Computed values

According to LDA, Ag3BrI2 [Imm2] has a V/N of 30.6 A^3/atom.
According to MACE-MPA-0 (machine-learned potential), Cd₂Pb₂S₃Se [Pmm2] has a V/N of 32.0 A^3/atom.
According to OFR2, TaFe3 [Fm-3m] has a V/N of 12.4 A^3/atom.
At the r2SCAN level, C₅MoSi₃Ta [R3m] shows a V/N of 11.6 A^3/atom.
At the HSE06 level, GaNiRhZn [F-43m] (+3.6% biaxial strain in the (110) plane) shows a V/N of 13.1 A^3/atom.
At the PBEsol level, BeHgN₄Si₂ [C222] shows a V/N of 14.9 A^3/atom.
According to AM05, CaAg2SnS4 [I222] has a V/N of 23.0 A^3/atom.
At the PBEsol level, ordered Mg₀.₂₅Hg₀.₇₅Se [Amm2] shows a V/N of 28.3 A^3/atom.